Relaxed structures from a DFT study of Na on Zn's site at the Te core of the 30° Shockley partial in ZnTe (F-43m)

They can include metastable forms and reference structures, such as a clean host or a free molecule. Learned potentials proposed many of the starting structures, and made any amorphous part.

The defect in the dipole's cell (NaTe288Zn287, charge +3), relaxed in r2SCAN:
576
Lattice="23.1802 -21.2111 1.0321 21.8721 21.2111 -1.1864 0 0 17.2967" pbc="T T T"
Zn 14.389 11.012 -0.456
Zn 29.382 11.05 -0.524
Te 29.378 13.683 -0.48
Te 16.913 6.573 -0.386
Zn 26.924 7.519 -0.409
Te 19.408 10.119 -0.381
Te 26.902 10.156 -0.428
Zn 21.901 11.009 -0.376
Te 14.422 13.679 -0.448
Te 21.922 13.662 -0.351
Zn 16.935 14.541 -0.366
Zn 24.412 14.558 -0.381
Zn 24.526 3.978 -0.259
Te 24.451 6.617 -0.346
Zn 19.406 7.462 -0.349
Te 24.461 17.208 -0.304
Zn 19.511 18.094 -0.259
Te 22.059 3.077 -0.235
Te 27.237 -0.453 -0.054
Zn 22.254 0.442 -0.075
Zn 29.671 0.504 -0.07
Zn 19.925 -3.101 0.111
Zn 27.437 -3.104 0.148
Zn 14.852 0.508 0.129
Te 17.45 -4.016 0.167
Te 15.016 -7.541 0.344
Te 32.587 -3.9 0.275
Zn 32.568 -6.592 0.365
Zn 10.002 -6.691 0.595
Zn 12.468 -3.22 0.552
Zn 35.129 -3.135 0.649
Te 9.988 -4.058 0.689
Te 40.177 -4.011 0.747
Zn 5.076 -3.093 0.824
Te 42.843 -0.46 0.918
Te 35.369 -0.447 0.949
Te 5.196 -0.44 0.96
Zn 2.731 0.474 1.03
Zn 9.915 0.461 0.991
Zn 40.372 0.451 0.967
Te 12.405 -0.596 1.216
Te 40.55 3.095 1.178
Zn 5.455 4.004 1.247
Te 10.231 3.003 1.257
Zn 35.691 4.095 1.331
Te 35.674 6.706 1.405
Zn 8.089 7.504 1.435
Zn 33.173 0.731 1.542
Te 33.182 3.29 1.599
Te 13.125 6.716 1.608
Zn 30.648 7.568 1.612
Te 30.641 10.19 1.623
Te 28.187 6.644 1.749
Zn 15.618 7.495 1.738
Te 15.666 10.155 1.714
Zn 25.644 11.024 1.742
Zn 28.131 14.547 1.699
Zn 28.229 4.014 1.826
Te 20.698 6.606 1.82
Zn 23.183 7.492 1.813
Te 23.159 10.137 1.785
Zn 18.162 11.018 1.776
Te 18.187 13.672 1.797
Te 25.647 13.668 1.772
Zn 20.687 14.552 1.817
Te 18.3 3.073 1.882
Te 25.785 3.084 1.912
Zn 20.778 3.963 1.906
Te 20.745 17.205 1.897
Zn 23.244 18.111 1.874
Na 12.919 3.815 2.024
Te 23.502 -0.453 2.113
Te 30.968 -0.435 2.118
Zn 25.969 0.447 2.09
Zn 18.62 0.461 2.111
Te 16.192 -0.527 2.178
Te 26.117 -18.096 2.263
Zn 21.176 -17.209 2.305
Te 21.18 -3.983 2.284
Te 28.735 -3.964 2.337
Zn 23.668 -3.097 2.267
Te 21.249 -14.567 2.387
Te 28.742 -14.561 2.373
Zn 23.752 -13.677 2.361
Te 23.775 -11.028 2.391
Zn 18.786 -10.157 2.434
Zn 26.281 -10.152 2.403
Te 18.757 -7.517 2.419
Te 26.271 -7.495 2.376
Zn 21.249 -6.629 2.365
Zn 28.777 -6.63 2.425
Zn 16.248 -3.168 2.352
Zn 31.244 -3.112 2.387
Zn 16.306 -13.657 2.476
Te 16.287 -11.027 2.515
Te 31.296 -11.04 2.482
Te 13.822 -4.196 2.547
Zn 33.808 -10.165 2.595
Te 33.823 -7.485 2.552
Zn 13.788 -6.815 2.559
Zn 11.272 -10.192 2.68
Te 11.268 -7.568 2.723
Zn 36.348 -6.663 2.742
Te 36.401 -3.99 2.815
Zn 8.755 -3.176 2.879
Zn 38.937 -3.128 2.913
Te 6.271 -4.025 2.969
Te 8.733 -0.533 3.074
Te 39.102 -0.464 3.11
Zn 36.669 0.505 3.135
Zn 44.093 0.453 3.097
Te 1.524 -0.446 3.203
Zn 6.333 0.494 3.173
Te 6.654 3.107 3.438
Zn 39.351 4.013 3.355
Te 36.848 3.126 3.467
Zn 9.21 3.93 3.483
Te 9.346 6.591 3.599
Zn 34.423 7.563 3.592
Zn 11.879 7.502 3.741
Zn 31.886 4.123 3.781
Te 31.92 6.727 3.759
Te 11.867 10.171 3.76
Zn 29.383 11.048 3.801
Te 29.387 13.68 3.84
Te 16.929 6.583 3.914
Zn 26.925 7.518 3.916
Te 19.414 10.127 3.942
Te 26.903 10.155 3.896
Zn 14.388 11.002 3.864
Te 14.42 13.671 3.88
Zn 24.414 14.556 3.946
Te 29.489 3.123 3.994
Te 24.451 6.617 3.977
Zn 19.418 7.474 3.972
Zn 21.906 11.013 3.95
Te 21.923 13.664 3.976
Zn 16.932 14.536 3.96
Te 24.463 17.206 4.028
Te 12.53 -0.661 4.063
Te 14.715 2.905 4.124
Te 22.058 3.08 4.09
Zn 17.105 3.937 4.085
Zn 24.526 3.978 4.064
Zn 19.508 18.091 4.068
Te 19.801 -0.463 4.306
Te 27.239 -0.451 4.274
Zn 22.266 0.446 4.274
Zn 29.672 0.504 4.256
Zn 24.9 -17.204 4.44
Te 24.94 -3.974 4.446
Zn 19.941 -3.104 4.45
Zn 15.018 0.361 4.35
Te 22.396 -18.111 4.46
Te 24.992 -14.56 4.521
Zn 27.507 -13.686 4.544
Te 22.502 -7.502 4.532
Zn 25.001 -6.626 4.527
Te 17.47 -4.02 4.532
Zn 27.435 -3.102 4.473
Te 17.517 -14.562 4.627
Zn 20.017 -13.678 4.558
Te 20.024 -11.035 4.593
Te 27.537 -11.028 4.57
Zn 22.523 -10.151 4.552
Zn 30.054 -10.165 4.641
Te 30.057 -7.491 4.603
Zn 17.514 -6.66 4.594
Te 32.583 -3.905 4.601
Zn 12.528 -3.299 4.643
Zn 15.046 -10.2 4.71
Te 15.035 -7.574 4.731
Zn 32.564 -6.598 4.691
Te 12.535 -11.027 4.829
Zn 10.019 -6.711 4.906
Te 10.034 -4.083 4.965
Zn 35.126 -3.138 4.974
Te 40.175 -4.016 5.072
Zn 10.133 0.438 5.098
Zn 5.079 -3.105 5.155
Te 42.832 -0.462 5.24
Te 5.209 -0.459 5.349
Te 35.367 -0.449 5.274
Zn 40.364 0.453 5.289
Zn 2.732 0.471 5.402
Te 40.546 3.097 5.504
Te 10.635 3 5.617
Zn 5.466 3.994 5.614
Zn 35.688 4.094 5.657
Te 35.673 6.704 5.733
Zn 8.117 7.454 5.774
Zn 33.172 0.73 5.87
Te 33.181 3.289 5.925
Te 13.131 6.516 5.941
Zn 30.651 7.575 5.937
Te 30.647 10.198 5.948
Te 15.641 10.096 6.034
Zn 28.15 14.563 6.02
Zn 13.25 3.832 6.053
Te 20.705 6.605 6.144
Te 28.19 6.648 6.074
Zn 15.637 7.426 6.058
Zn 23.19 7.497 6.137
Te 23.165 10.141 6.11
Zn 18.143 10.986 6.097
Zn 25.652 11.032 6.066
Te 18.174 13.647 6.121
Te 25.661 13.676 6.095
Zn 20.675 14.537 6.142
Te 25.787 3.087 6.238
Zn 28.231 4.017 6.151
Te 20.736 17.192 6.221
Zn 23.234 18.099 6.204
Te 18.365 3.063 6.269
Zn 20.833 3.964 6.263
Te 30.968 -0.436 6.445
Zn 18.537 0.434 6.447
Zn 25.978 0.452 6.421
Te 23.514 -0.453 6.451
Te 26.127 -18.101 6.607
Zn 21.174 -17.208 6.631
Te 21.187 -3.983 6.624
Zn 23.673 -3.098 6.598
Te 16.08 -0.546 6.556
Te 21.245 -14.566 6.712
Te 28.752 -14.572 6.713
Zn 23.747 -13.675 6.684
Te 23.77 -11.026 6.715
Zn 26.275 -10.149 6.722
Te 26.268 -7.493 6.698
Zn 21.25 -6.629 6.696
Zn 28.774 -6.629 6.745
Te 28.733 -3.962 6.66
Zn 16.208 -3.176 6.696
Zn 31.243 -3.113 6.711
Zn 16.307 -13.666 6.811
Te 31.302 -11.077 6.814
Zn 18.787 -10.154 6.765
Te 18.759 -7.515 6.76
Te 16.294 -11.039 6.863
Zn 33.798 -10.162 6.931
Te 33.82 -7.487 6.882
Zn 13.755 -6.678 6.875
Te 13.725 -4.043 6.852
Zn 11.275 -10.166 7.009
Te 11.263 -7.537 7.061
Zn 36.346 -6.667 7.066
Te 36.399 -3.994 7.14
Zn 8.808 -3.123 7.127
Zn 38.935 -3.13 7.237
Te 6.317 -4.007 7.286
Te 9.027 -0.531 7.269
Te 39.1 -0.467 7.434
Zn 44.067 0.457 7.419
Te 1.488 -0.456 7.53
Zn 6.55 0.448 7.488
Zn 36.668 0.504 7.46
Te 6.795 3.075 7.736
Zn 39.347 4.013 7.682
Te 36.846 3.126 7.792
Zn 9.395 3.806 7.846
Te 9.377 6.507 7.94
Zn 34.424 7.572 7.916
Zn 31.888 4.128 8.106
Te 31.921 6.733 8.084
Zn 11.882 7.431 8.084
Te 11.879 10.112 8.06
Zn 29.384 11.051 8.125
Te 16.926 6.584 8.25
Zn 26.927 7.52 8.241
Te 26.904 10.157 8.222
Zn 14.388 10.986 8.184
Te 14.417 13.655 8.2
Te 29.382 13.683 8.168
Te 14.5 3.031 8.313
Te 29.491 3.126 8.319
Te 24.453 6.618 8.303
Zn 19.428 7.468 8.295
Te 19.41 10.122 8.265
Zn 21.905 11.011 8.273
Te 21.926 13.664 8.298
Zn 16.928 14.528 8.282
Zn 24.418 14.558 8.268
Te 24.477 17.209 8.345
Te 22.078 3.075 8.438
Zn 17.007 3.936 8.362
Zn 24.544 3.979 8.399
Zn 19.505 18.086 8.392
Te 12.261 -0.569 8.509
Te 19.774 -0.464 8.627
Te 27.24 -0.45 8.604
Zn 14.729 0.414 8.619
Zn 22.249 0.438 8.596
Zn 29.673 0.508 8.582
Te 22.392 -18.11 8.785
Zn 24.895 -17.202 8.769
Te 24.988 -14.557 8.84
Te 24.941 -3.973 8.776
Zn 19.923 -3.105 8.777
Zn 27.436 -3.1 8.799
Zn 20.015 -13.675 8.884
Zn 27.5 -13.672 8.86
Te 20.024 -11.032 8.923
Te 27.532 -11.019 8.888
Zn 30.049 -10.157 8.948
Zn 22.521 -10.148 8.879
Te 22.502 -7.5 8.863
Te 30.056 -7.486 8.92
Zn 17.501 -6.649 8.927
Zn 25 -6.625 8.853
Te 17.445 -4.009 8.869
Te 32.583 -3.904 8.925
Te 17.517 -14.561 8.962
Zn 15.034 -10.154 9.028
Te 15.007 -7.52 9.037
Zn 32.564 -6.596 9.018
Zn 12.445 -3.115 9.02
Te 12.535 -11.015 9.153
Zn 9.998 -6.66 9.238
Te 9.98 -4.031 9.31
Zn 35.126 -3.139 9.298
Te 40.171 -4.022 9.395
Zn 5.096 -3.094 9.469
Te 42.827 -0.466 9.567
Te 5.238 -0.441 9.6
Te 35.368 -0.45 9.598
Zn 40.361 0.448 9.615
Zn 2.756 0.476 9.679
Te 40.543 3.091 9.826
Zn 5.516 3.996 9.884
Zn 35.691 4.101 9.981
Te 10.691 3.012 10.129
Te 35.674 6.713 10.057
Zn 8.108 7.483 10.059
Zn 33.176 0.736 10.191
Te 33.183 3.294 10.248
Te 13.152 6.595 10.298
Zn 30.652 7.58 10.262
Te 30.646 10.203 10.274
Zn 28.143 14.572 10.343
Zn 13.18 3.945 10.393
Te 28.191 6.65 10.399
Zn 15.662 7.464 10.4
Te 15.652 10.123 10.363
Te 23.162 10.138 10.434
Zn 18.155 10.999 10.424
Zn 25.649 11.032 10.391
Te 18.181 13.657 10.444
Te 25.658 13.678 10.421
Zn 28.237 4.018 10.479
Te 20.696 6.604 10.472
Zn 23.186 7.492 10.462
Zn 20.682 14.545 10.466
Te 20.746 17.199 10.541
Zn 23.246 18.108 10.521
Zn 11.141 0.399 10.639
Te 18.29 3.073 10.554
Te 25.793 3.085 10.57
Zn 20.782 3.961 10.569
Zn 18.486 0.441 10.747
Zn 25.966 0.448 10.747
Te 15.994 -0.463 10.81
Te 23.496 -0.455 10.777
Te 30.973 -0.431 10.768
Te 26.163 -18.096 10.906
Zn 23.663 -3.099 10.925
Zn 21.166 -17.209 10.952
Te 21.247 -14.567 11.033
Te 28.755 -14.565 11.011
Zn 23.747 -13.672 11.005
Te 23.773 -11.025 11.036
Zn 26.275 -10.144 11.043
Te 26.271 -7.491 11.02
Zn 21.243 -6.624 11.023
Te 21.172 -3.978 10.951
Te 28.737 -3.96 10.982
Zn 16.164 -3.097 11.001
Zn 31.245 -3.107 11.034
Zn 16.301 -13.638 11.135
Te 31.301 -11.059 11.114
Zn 18.782 -10.147 11.092
Te 18.75 -7.506 11.088
Zn 28.776 -6.626 11.063
Te 16.28 -11.004 11.186
Zn 33.813 -10.189 11.236
Te 33.825 -7.505 11.195
Zn 13.746 -6.645 11.201
Te 13.695 -4.01 11.166
Zn 11.272 -10.153 11.329
Te 11.259 -7.523 11.375
Zn 36.346 -6.674 11.388
Te 36.399 -4 11.462
Zn 8.783 -3.084 11.514
Te 6.304 -3.996 11.615
Zn 38.934 -3.134 11.561
Te 8.857 -0.451 11.718
Zn 44.093 0.452 11.732
Te 39.097 -0.47 11.759
Te 1.52 -0.447 11.833
Zn 6.423 0.528 11.779
Zn 36.668 0.505 11.783
Zn 39.349 4.013 12.002
Te 6.757 3.141 12.055
Te 36.848 3.126 12.114
Zn 9.336 3.99 12.178
Zn 34.426 7.581 12.239
Te 9.344 6.637 12.253
Zn 31.892 4.131 12.431
Te 31.924 6.737 12.408
Zn 11.878 7.465 12.446
Te 11.88 10.14 12.393
Zn 29.384 11.06 12.449
Te 26.904 10.159 12.545
Zn 14.393 10.997 12.519
Te 14.421 13.665 12.526
Te 29.384 13.695 12.49
Te 14.508 3.081 12.586
Te 29.496 3.127 12.646
Te 16.931 6.607 12.587
Te 24.448 6.615 12.628
Zn 19.431 7.48 12.629
Zn 26.924 7.52 12.565
Te 19.412 10.131 12.593
Zn 21.907 11.016 12.599
Te 21.926 13.667 12.623
Zn 16.933 14.532 12.608
Zn 24.417 14.564 12.593
Te 22.049 3.075 12.744
Zn 17.008 3.964 12.693
Zn 24.522 3.975 12.716
Te 24.471 17.214 12.671
Zn 19.509 18.09 12.712
Te 19.716 -0.452 12.944
Te 27.245 -0.452 12.922
Zn 22.208 0.436 12.912
Zn 29.677 0.509 12.905
Te 12.367 -0.46 12.95
Zn 14.807 0.483 12.982
Te 22.394 -18.112 13.095
Zn 24.895 -17.201 13.061
Te 24.945 -3.976 13.095
Zn 19.896 -3.092 13.096
Zn 27.44 -3.102 13.121
Te 24.991 -14.556 13.155
Zn 20.019 -13.678 13.205
Zn 27.503 -13.672 13.171
Te 20.03 -11.036 13.239
Te 27.534 -11.017 13.204
Zn 22.527 -10.15 13.201
Te 22.508 -7.503 13.18
Te 30.057 -7.479 13.237
Zn 17.484 -6.622 13.243
Zn 25.005 -6.627 13.176
Te 17.405 -3.978 13.174
Te 32.586 -3.9 13.243
Te 17.52 -14.563 13.272
Zn 30.047 -10.149 13.261
Zn 32.566 -6.591 13.326
Zn 12.434 -3.071 13.312
Zn 15.025 -10.118 13.359
Te 14.983 -7.473 13.379
Te 12.534 -11.003 13.474
Zn 10.007 -6.663 13.556
Te 10 -4.03 13.633
Zn 35.129 -3.136 13.62
Te 40.175 -4.018 13.718
Zn 5.088 -3.084 13.795
Te 42.836 -0.462 13.881
Te 5.229 -0.432 13.94
Te 35.37 -0.448 13.923
Zn 40.368 0.451 13.932
Zn 2.755 0.47 14.014
Zn 10.114 0.499 13.957
Te 40.55 3.094 14.146
Zn 5.431 4.022 14.18
Zn 35.692 4.096 14.304
Te 10.541 3.086 14.365
Te 35.676 6.707 14.376
Zn 8.08 7.535 14.401
Zn 33.176 0.732 14.518
Te 33.184 3.291 14.573
Te 13.115 6.541 14.631
Zn 30.652 7.583 14.584
Te 30.649 10.207 14.595
Zn 13.158 3.845 14.709
Te 28.191 6.651 14.721
Zn 15.623 7.437 14.74
Te 15.639 10.106 14.692
Zn 25.648 11.032 14.715
Te 25.657 13.678 14.744
Zn 28.142 14.57 14.669
Zn 28.231 4.019 14.799
Te 20.698 6.603 14.798
Zn 23.184 7.493 14.788
Te 23.163 10.139 14.758
Zn 18.142 10.99 14.753
Te 18.176 13.651 14.77
Zn 20.676 14.541 14.79
Zn 23.235 18.106 14.845
Te 18.292 3.072 14.87
Te 25.786 3.086 14.885
Zn 20.777 3.958 14.891
Te 20.737 17.196 14.866
Te 23.502 -0.456 15.075
Te 30.972 -0.435 15.092
Zn 18.452 0.441 15.101
Zn 25.97 0.449 15.058
Te 26.11 -18.095 15.218
Zn 23.666 -3.099 15.239
Te 15.962 -0.47 15.198
Zn 21.177 -17.21 15.271
Te 28.738 -14.545 15.337
Zn 23.752 -13.676 15.326
Te 26.274 -7.494 15.345
Zn 21.249 -6.628 15.337
Te 21.176 -3.982 15.252
Te 28.738 -3.963 15.307
Zn 16.157 -3.101 15.337
Te 21.251 -14.568 15.355
Zn 16.307 -13.657 15.447
Te 23.777 -11.027 15.36
Te 31.291 -11.016 15.441
Zn 18.789 -10.152 15.405
Zn 26.282 -10.15 15.369
Te 18.757 -7.512 15.385
Zn 28.78 -6.629 15.39
Zn 31.248 -3.112 15.358
Te 16.293 -11.027 15.482
Te 33.823 -7.468 15.514
Zn 13.72 -6.566 15.549
Te 13.642 -3.9 15.548
Zn 33.8 -10.138 15.55
Zn 11.277 -10.15 15.654
Te 11.257 -7.515 15.704
Zn 36.351 -6.658 15.711
Te 36.404 -3.987 15.786
Zn 8.797 -3.152 15.834
Te 6.301 -3.998 15.94
Zn 38.94 -3.125 15.884
Te 8.933 -0.51 16.054
Te 39.108 -0.463 16.083
Zn 6.473 0.478 16.118
Zn 36.674 0.505 16.107
Zn 44.08 0.456 16.056
Te 1.498 -0.449 16.157
Te 6.634 3.116 16.336
Zn 39.354 4.012 16.325
Te 36.851 3.127 16.438
Zn 9.138 4.009 16.421
Te 9.329 6.651 16.56
Zn 34.424 7.565 16.559
Te 31.92 6.73 16.73
Te 11.866 10.192 16.691
Zn 31.886 4.125 16.753
Zn 11.867 7.529 16.753
Te 14.447 3.025 16.911
Te 29.489 3.123 16.966
Zn 16.926 3.907 16.981
Te 19.786 -0.461 17.235
Te 22.391 -18.109 17.426
Zn 24.894 -17.199 17.399
Te 24.94 -3.976 17.416
Te 24.988 -14.555 17.486
Zn 20.022 -13.679 17.528
Zn 27.499 -13.672 17.507
Te 27.536 -11.017 17.538
Zn 22.528 -10.152 17.525
Te 22.505 -7.503 17.502
Zn 25.005 -6.629 17.5
Te 17.521 -14.563 17.596
Te 20.029 -11.036 17.561
Zn 30.049 -10.145 17.605
Te 30.058 -7.476 17.571
Zn 17.507 -6.656 17.554
Zn 15.038 -10.175 17.651
Te 12.536 -11.023 17.791
